Formula & System & Functional & Remark & Oxygen-17 quadrupolar coupling C_Q [MHz] \\
\hline
a-InGaZnO$_4$ (cooling rate 270 K/ps) & O atom (bonded to 3 Ga; 2.92 Å from the defect) at an O vacancy (charge +2; the missing O was bonded to 1 In, 2 Ga and 1 Zn; nearest metals Ga at 2.1 Å, In at 2.2 Å, Ga at 2.3 Å, Zn at 2.4 Å and Ga at 3.6 Å) & HSE06 on r2SCAN geometries & such values missed their lab check; a learned potential made the glass & 6.22 \\